Simulation summary

Task: estimate the ωB97X-D3(BJ) result for gaseous Pd(OH)(Me-amd) (name: (N,N'-dimethylacetamidinato)(hydroxo)palladium).
Answer: zero-point energy 3.955 eV

Q: What does ωB97X-D3(BJ) give for gaseous BMe2(OPh) (name: dimethyl(phenoxy)borane)?
A: The zero-point energy is 4.746 eV.

Q: What does ωB97X-D3(BJ) give for gaseous Cu(nacnac)(C2H4)⁻ (doublet, rearranged, anion of: (N,N'-dimethyl-2,4-pentanediiminato)(ethylene)copper) (remark: the ion is at best metastable)?
A: The zero-point energy is 6.598 eV.

Task: estimate the ωB97X-D3(BJ) result for gaseous PdCpH⁻ (doublet, anion of: (cyclopentadienyl)hydridopalladium).
Answer: zero-point energy 2.360 eV

Q: What does ωB97X-D3(BJ) give for gaseous In(NMe3)⁻ (triplet, in loosely held pieces, anion of: (trimethylamine)indium)?
A: The zero-point energy is 3.297 eV.

Q: What does ωB97X-D3(BJ) give for gaseous ScEt2(NH2)⁺ (doublet, cation of: amidodiethylscandium)?
A: The zero-point energy is 4.068 eV.

Q: What does ωB97X-D3(BJ) give for gaseous AsMe2(NEtMe)⁺ (doublet, cation of: (ethylmethylamino)dimethylarsine)?
A: The zero-point energy is 5.074 eV.

Q: What does ωB97X-D3(BJ) give for gaseous GaCl2(NiPr2) (name: dichloro(diisopropylamido)gallium)?
A: The zero-point energy is 5.426 eV.